Computed values

hybrid DFT (HSE06) predicts that Ba2SrCaSe2S2 (space group P2/m) (remark: doubtful) has an electron band mass of 0.42 mₑ.
TASK gives monoclinic In2La2Pd(010) (space group C2/m) (6.0-Å-thick slab) a workfunction of 2.47 eV.
hybrid DFT (HSE06) predicts that tetragonal ordered BaSe0.5Te0.5(110) (space group P4/mmm) (16.9-Å-thick slab) has a computed minimum vertical band gap of 2.519 eV.
DFT (LDA) predicts that rhombohedral AlCoNiPt(11-20) (space group R3m) (8.1-Å-thick slab) has a computed energy gap of 0.00 eV.